Computed values

HSE06 predicts that a silicon interstitial (Si(i)) in alpha-quartz SiO2 (lowest-energy structure taken separately for each charge) (remark: a doubtful state; depends on the cell's size; not checked against measurements) has a lowest principal value of the elastic dipole tensor for q = +4, EF = E_VBM (positive = expansive) of -2.4 eV, a middle principal elastic dipole moment at charge +4, Fermi level at VBM (sign convention: positive expands the crystal) of -0.2 eV and a maximum principal elastic dipole, charge +4, EF − E_VBM = 0 (positive for expansion) of 2.9 eV.

ωB97M-V//PBE0-D3(BJ) gives gaseous GaBr a multiplicity of the most stable spin state of 1.

r2SCAN gives the antiphase boundary on (112) in RuSi (Pm-3m) (with a shift of 1/2[11-1], after sliding sideways from the ideal structure) (remark: rough) a normal displacement across the fault (positive for expansion) of 0.29 Å.

r2SCAN+rVV10 gives amorphous InGaZnO4 with 6.0 oxygen atoms per nm² of its clean surface exchanged for fluorine at 2 F per O (lateral cell area of 1.16 nm²) (remark: one patch of a glass that a learned potential made) a mean Bader charge before modification of surface Ga bonded to 2 F of the added atoms of 1.93 e, a mean Bader charge of surface Ga bonded to 2 added F, after modification of 2.04 e, an initial mean bond distance to back-bonded O neighbours, intact bonds, for surface Ga that takes up 2 added F of 1.876 Å and an avg. Ga-O back bond length, modified surface, intact bonds, surface Ga with 2 added F of 1.903 Å.

HSE06 gives a silicon substitutional on titanium (Si(Ti)) in anatase (TiO2) (remark: this charge state isn't settled) a closest silicon–oxygen distance, charge state 0 of 1.78 Å and a displacement of Si from the lattice site in charge state 0 of 0.00 Å.

DD-PBE0 predicts that interstitial O in amorphous In-Ga-Zn oxide (In:Ga:Zn = 1:1:4) (at a site where it rests at charge 0 as a peroxide ion, with O bonded to Zn at 2.00 Å, In at 2.23 Å, and O bonded to Zn at 1.97 Å, Zn at 1.98 Å, Fermi level at the conduction band minimum, against ½O2) (remark: a learned potential made the glass; not checked against measurements, and a related check on crystals missed; one site in one model; includes a lasting rearrangement of the glass) has an energy required to form the defect in charge state -2 of -2.07 eV.

CCSD(T)//ωB97X-D3(BJ) gives the gas-phase electron-impact dissociative ionization Mo(CO)3 + e⁻ → CO⁺ + Mo(CO)2 + 2e⁻ (remark: not checked against measurements; a ground state's spin is unsure) a thermochemical threshold at 0 K of 16.56 eV.

r2SCAN-D4//ωB97X-D3(BJ) gives the gas-phase ion-pair formation e⁻ + Hf(OEt)2 → Hf(OEt)⁺ + OEt⁻ + e⁻ (remark: not checked against measurements) a thermochemical threshold at 0 K of 9.36 eV.

RPBE//r2SCAN+rVV10 predicts that the reaction Al(CO)2* + 3 F* → AlF3(CO)2(g) at the added Al atom (originally bonded to 5 F) on (01-12) face of α-AlF3 after addition of one AlF3 formula unit (lateral cell area of 1.92 nm²) (remark: not checked against measurements; a state may be metastable) has an etch product desorption energy of 0.59 eV.

HSE06 ΔSCF on r2SCAN geometries predicts that an oxygen substitutional on phosphorus paired with a missing indium atom (O(P)–v(In)) in InP (charge -2, atom: P with 3 In at 2.52 to 2.53 Å, 2.2 Å from the defect) (remark: such values missed their lab check, which had only other elements; one k-point can split like atoms by about 0.3 eV) has an EB(P 2p) − EB(P 2p, perfect crystal) of -1.06 eV.

PBE0-D3(BJ)//ωB97X-D3(BJ) gives the reaction SbClBr(g) + e⁻ → SbBr⁺(g) + Cl⁻(g) + e⁻ (remark: not checked against measurements) a thermochemical threshold at 0 K of 7.95 eV.

r2SCAN-D4//ωB97X-D3(BJ) gives the gas-phase dissociation InH2Et → InH2 + C2H5 (remark: not checked against measurements) a dissociation energy at 0 K of 2.20 eV.

ωB97M-V//ωB97X-D3(BJ) predicts that the splitting of a free SO(OH)2 molecule into neutral SO2(OH) and H fragments (parent molecule: sulfurous acid) (remark: not checked against measurements) has a dissociation energy at 0 K of 3.81 eV.

r2SCAN with HSE06 band edges predicts that a phosphorus substitutional on strontium (P(Sr)) in cubic TiSrO3 (Pm-3m) (using elemental reference phases for the atomic chemical potentials) (remark: not checked against measurements) has a defect formation energy at mid-gap of 2.44 eV and an equilibrium charge state for a mid-gap Fermi level of 3 e.

transition-state theory on RPBE with PBEsol's prefactor predicts that a single Cu adatom at a B step (with a triangular microfacet), with Mn in every second site of its edge, of Cu(111) (remark: the same calculation in r2SCAN+rVV10 missed its lab check on barriers; the added element's arrangement is assumed; only a scale, as the barrier is under 3 kT) has a per-path rate constant for adatom hopping on the terrace at 100 °C of 1.4e+11 s⁻¹, a per-path rate constant for adatom hopping on the terrace at 250 °C of 2.9e+11 s⁻¹ and a per-path rate constant for adatom hopping on the terrace at 400 °C of 4.4e+11 s⁻¹.

LAK on r2SCAN geometries predicts that 3C-SiC (F-43m) with Ga on 1.56% of the C sites (7.6×10²⁰ cm⁻³) (periodic array of neutral dopants, at the undoped r2SCAN lattice, no spin-orbit coupling) (remark: not checked against measurements) has a magnetic moment per dopant atom of 1 μ_B, a Ga local moment of 0.25 μ_B and a magnetization on the sites adjacent to Ga of 0.17 μ_B.

PBE0-D3(BJ)/SMD//B3LYP-D4 gives the aqueous oxidation of the Si-Si bond of SiH-Si under the dimer of a nine-atom cage cut from Si(100) and capped with H (a cluster model of silicon) by HO2⁻ (3 additional explicit water molecules, 1 M etchant, stepwise oxidation) (remark: this method missed its lab check; the change with temperature is unreliable) a lg(k/s⁻¹) per bond from Eyring theory at 80 °C and c(etchant) = 1 mol/L of 5.9.

RPBE//r2SCAN+rVV10 gives the reaction NH2* + H* → NH3(g) (recombinative desorption) at two neighbouring top atoms (Ga-NH2 and Ga-H) on otherwise hydrogen-passivated GaN(0001) with an in-plane strain of +1.5% (H-covered to 0.75 monolayer, 1.08 nm² periodic surface cell) (remark: r2SCAN+rVV10 missed its lab check on barriers) an activation energy barrier (Ea) of 1.19 eV, a reverse barrier height with respect to the products in their adsorbed state of 0.55 eV and an overall barrier height, largest energy difference between any state and a later, higher one, counting desorption of 1.84 eV.

r2SCAN+rVV10//rev-vdW-DF2 gives the elementary step SiBr3CH3* + * → SiBr3* + CH3* on tetragonal WSi2(112) with Si termination (remark: not checked against measurements) a surface reaction energy ΔE, each adsorbate in its own cell of -1.41 eV.

r2SCAN + T-matrix and Boltzmann transport gives interstitial Si in zinc-blende InAs (F-43m) (charge +2, no free-carrier scattering, 1e20 defects/cm³, 300 K, relaxation-time approximation) (remark: this method missed its lab check on dopants that give free carriers; the defect's scattering is probably a little low; the host's gap nearly or wholly closes in this functional) a 50% accumulation frequency of the lattice thermal conductivity of 0.92 THz and a phonon mean-free-path threshold below which 50% of heat conduction occurs of 480 nm.

rev-vdW-DF2 gives the splitting of surface-bound MoOBr2 into surface-bound MoBr2 and one oxygen adatom on the (001) face of beta-Mo2N terminated by molybdenum and nitrogen (remark: this method puts whole depositions too far uphill) a surface reaction energy ΔE, each adsorbate in its own cell of 0.21 eV.

DD-r2SCAN predicts that a silver substitutional on hafnium (Ag(Hf)) in baddeleyite-type HfO2 (μ_tot(q = +1) = 0 μB, μ_tot(q = 0) = 1 μB) (remark: one charge is never the lowest (negative U); the carrier changes its orbital on the way; one vibration describes it poorly; from an extrapolated curve; such barriers missed their lab check, and real ones can be far lower) has a classical barrier for electron capture at charge state +1 (configuration-coordinate diagram) of 0.21 eV.

r2SCAN+rVV10 gives AlN, layered hexagonal, buckling suppressed by constraint, Nd dopant on 16.7% of cation sites (0 GPa, Al40Nd8N48 quasirandom supercell, single configuration) (remark: not checked against measurements) an a-axis lattice constant of 3.424 Å and a lattice constant c of 4.480 Å.

HSE06 predicts that polar orthorhombic (Pca21) HfO2 with N on 9.38% of the anion sites and compensating vacancies on 4.69% of the O sites (stress-free, Hf32O55N6 cell) (remark: not checked against measurements; the polar phase is strongly distorted) has an a-axis lattice constant of 5.220 Å, a b-axis lattice constant of 5.043 Å and a lattice constant c of 5.099 Å.

HSE06 on r2SCAN geometries predicts that an In atom (bonded to 6 O at 2.13 to 2.23 Å) in amorphous In-Ga-Zn oxide (In:Ga:Zn = 5:1:6) (defect-free, quenched sample 2) (remark: such values missed their lab check, which had only other elements; a learned potential made the glass) has a ¹¹⁵In quadrupolar coupling constant C_Q of -107 MHz.

ωB97M-V/C-PCM//B3LYP-D4 gives H2O2 oxidation of the Ge–Ge linkage of GeH2(GeH3)-GeH3 (a molecular model of germanium) in water (concerted oxidation with 3 additional explicit waters, etchant concentration 1 mol L⁻¹) (remark: this method missed its lab check) a ΔGRC relative to isolated reactants (T = 25 °C) of 47.3 kJ mol⁻¹ and a G(product complex) − G(separated reactants) at 25 °C of -307.0 kJ mol⁻¹.

PBE0-D3(BJ)//ωB97X-D3(BJ) gives the gas-phase dissociation NMe2Pr → CH2NMe2 + C2H5 (parent molecule: N,N-dimethylpropylamine) (remark: not checked against measurements) a dissociation energy at 0 K of 3.20 eV.

transition-state theory on r2SCAN+rVV10 predicts that a single Mo adatom at a close-packed step on Mo(110) with W in every other edge site (remark: this method missed its lab check on barriers; the slab's magnetism may be an artefact; the added element's arrangement is assumed) has a per-path rate constant for adatom hopping on the terrace at 25 °C of 7.9 s⁻¹, a per-path rate constant for adatom hopping on the terrace at 100 °C of 1600 s⁻¹, a per-path rate constant for adatom hopping on the terrace at 250 °C of 640000 s⁻¹ and a per-path rate constant for adatom hopping on the terrace at 400 °C of 1.8e+07 s⁻¹.

PBEsol gives perovskite SrHfO3:Y,Ta (1 Y_Hf + 1 Ta_Hf per 8 f.u.) (lowest arrangement found, stress-free, space group P-1, pseudocubic axes a ≤ b ≤ c, single domain at 0 K and fixed strain) (remark: the same calculation in r2SCAN+rVV10 missed its lab check) an isotropic average of the static dielectric tensor of 36.4, an εa(0) of 41.5, a static κ along the b axis of 38.0 and a zero-frequency relative permittivity for E ∥ c of 29.6.

r2SCAN predicts that wurtzite AlN doped with Y (8.33% of all cation sites), with the dopants filling adjacent c-planes in sequence (Al44Y4N48 supercell, zero stress, monodomain) (remark: not checked against measurements) has an elastic constant C11 of 355 GPa, an elastic constant C12 of 131 GPa, an elastic constant C13 of 113 GPa, an elastic constant C33 of 332 GPa and an elastic constant C44 of 98 GPa.

ωB97M-V//ωB97X-D3(BJ) predicts that dissociative electron attachment to gas-phase SiClI2 yielding I⁻ and SiClI (remark: not checked against measurements) has a thermochemical threshold at 0 K of -1.63 eV.

ωB97M-V/SMD//B3LYP-D4 with 12 explicit outer waters and a learned potential's vibrations gives the aqueous conversion of [CrO(O2)2(OH)]⁻ (pentagonal pyramidal, singlet, ligand bound by 4 O) to [CrO2(HO2)(O2)]⁻ (trigonal bipyramidal, singlet, ligand bound by 3 O, protonated at O) (balanced by liquid water; ligand, in any protonation state: peroxide) (remark: not checked against measurements; unsure by about 10 kJ/mol) a standard Gibbs free energy change at 25 °C of 28.0 kJ mol⁻¹.